{"compound": "BaLaCuSe3", "space_group": "Cmcm", "method": "PBEsol", "average volume per atom [Å³/atom]": 26.8}
{"compound": "NiAs-type SnCu", "space_group": "P63/mmc", "system": "-1.2% biaxial strain in the (10-10) plane", "method": "HSE06", "lowest optical-branch frequency at the BZ center (negative for an imaginary mode) [cm-1]": 105.3}
{"compound": "La6As2SbP3", "space_group": "C2/m", "method": "r2SCAN", "calculated E_gap [eV]": 0.00}
{"compound": "NaAlS2", "space_group": "R-3m", "method": "HSE06", "lowest optical-branch frequency at the BZ center (negative for an imaginary mode) [cm-1]": -104.6}
{"compound": "Mg2STe", "space_group": "P3m1", "method": "LDA (VWN)", "calculated direct band gap [eV]": 1.358}
{"compound": "PbCdSSe", "space_group": "C2/m", "method": "vdW-DF2", "directionally averaged hole effective mass (harmonic mean) [m_e]": 0.550}
{"compound": "NbRhAl2", "space_group": "P4/mmm", "method": "revTPSS", "average volume per atom [Å³/atom]": 14.8}
{"compound": "Pd9InSb2", "space_group": "P-3m1", "method": "PBEsol", "K_0 [GPa]": 176}
{"compound": "Tl3NbO4", "space_group": "Imm2", "system": "at 6 GPa", "method": "r2SCAN", "remark": "without LO-TO splitting", "top zone-centre optical mode [cm-1]": 857}
{"compound": "Zr2Te", "space_group": "P-3m1", "method": "HSE12s", "average volume per atom [Å³/atom]": 24.4}
{"compound": "NbO2", "space_group": "Pa-3", "method": "HSE06", "remark": "without LO-TO splitting", "top zone-centre optical mode [cm-1]": 526}
{"compound": "galena (PbS)", "space_group": "Fm-3m", "method": "HSE06", "calculated direct band gap [eV]": 0.864, "experiment": "smallest direct gap = 0.41 eV (rocksalt, 300 K, direct)"}
{"compound": "Mg2Cu", "space_group": "P63/mmc", "system": "on the lattice of Mg2Pd", "method": "PBEsol", "density of electronic states g(E) within roughly 0.2 eV on either side of the Fermi level [states/eV per atom]": 0.303, "orientationally averaged unscreened plasma frequency [eV]": 7.266, "basal-plane Drude plasma energy ħω_p [eV]": 7.381, "intraband plasma energy for polarisation parallel to the c axis [eV]": 7.031, "direction-averaged resistivity scaling figure of merit (ρ_0λ) [10⁻¹⁶ Ω m²]": 10.25, "bulk resistivity × MFP, basal plane [10⁻¹⁶ Ω m²]": 10.11}
{"compound": "NaLiCuPS4", "space_group": "I-4", "system": "+0.8% biaxial strain in the (001) plane", "method": "HISS", "calculated direct band gap [eV]": 3.730}
{"compound": "CaGa3", "space_group": "Pm-3m", "method": "LDA", "second-order elastic constant C44 [GPa]": 45.77, "isotropic Poisson ratio (VRH)": 0.203, "longitudinal sound velocity v_l (polycrystalline) [km s⁻¹]": 4.458, "speed of sound (shear waves, polycrystal) [km s⁻¹]": 2.722, "θ_D^el [K]": 338.1}
{"compound": "Mg2HgGe", "space_group": "Fm-3m", "method": "PET-MAD-S 1.6 (machine-learned potential)", "longitudinal sound velocity v_l (polycrystalline) [km s⁻¹]": 3.284, "speed of sound (shear waves, polycrystal) [km s⁻¹]": 1.232, "θ_D^el [K]": 154.4}
{"compound": "Pb3Bi2Te6", "space_group": "R-3m", "method": "LDA", "heat of formation [eV atom⁻¹]": -0.30}
{"compound": "ordered V3Mo1.5W0.5", "space_group": "Amm2", "method": "optB88-vdW", "remark": "doubtful: it includes the strain energy of another functional's geometry", "energy relative to the composition-weighted average of V3W2 and V3Mo2 in their I4/mmm forms [meV per atom]": 0.948}
{"compound": "TaCoNiCu", "space_group": "Pmmm", "method": "r2SCAN+rVV10", "heat of formation [eV atom⁻¹]": 0.01}
{"compound": "FeRh3Al2", "space_group": "P4/mmm", "system": "+3% uniaxial strain along [100], other dimensions held", "method": "HSE06", "calculated E_gap [eV]": 0.00}
{"compound": "ordered LaSe0.75S0.25", "space_group": "Pm-3m", "method": "PET-OMAD-S (machine-learned potential)", "remark": "without LO-TO splitting", "top zone-centre optical mode [cm-1]": 199}
{"compound": "Cd2HgZnS4", "space_group": "P-4m2", "method": "PBEsol", "average volume per atom [Å³/atom]": 23.5}
{"compound": "OsHBr6", "space_group": "C2/m", "system": "at 2 GPa", "method": "r2SCAN-L", "magnetic moment [μB per atom]": 0.00}
{"compound": "Rb2KTeH", "space_group": "P4/mmm", "method": "r2SCAN+rVV10", "average volume per atom [Å³/atom]": 32.9}
{"compound": "LiAsN2", "space_group": "I-42d", "method": "SOGGA11", "directionally averaged hole effective mass (harmonic mean) [m_e]": 1.545}
{"compound": "Cs2PtCl2Br2", "space_group": "Pmm2", "method": "HSE06", "average volume per atom [Å³/atom]": 41.0}
{"compound": "CaPbTe2", "space_group": "P4/mmm", "method": "PBEsol", "θ_D^el [K]": 201.7}
{"compound": "LuCuSnS3", "space_group": "P21/m", "method": "PBEsol", "lowest optical-branch frequency at the BZ center (negative for an imaginary mode) [cm-1]": 35.71, "mean clamped-ion dielectric constant": 10.77, "directionally averaged long-wavelength refractive index": 3.282}
{"compound": "Fe2NiGa inverse Heusler alloy", "method": "PBEsol+SOC", "density of electronic states g(E) within roughly 0.2 eV on either side of the Fermi level [states/eV per atom]": 0.546, "largest local magnetic moment (spin contribution) [μ_B]": 2.602, "magnitude of the largest atomic orbital magnetic moment [μ_B]": 0.054}
{"compound": "NaAlSe2", "space_group": "I-42d", "method": "HISS", "calculated E_gap [eV]": 4.14}
{"compound": "Ag8SF6", "space_group": "R-3", "system": "+1.5% biaxial strain in the (10-10) plane, other dimensions held", "method": "HSE06", "calculated E_gap [eV]": 1.13}
{"compound": "Cr2Ni", "space_group": "Fd-3m", "method": "HSE06", "density of electronic states g(E) within roughly 0.2 eV on either side of the Fermi level [states/eV per atom]": 0.727}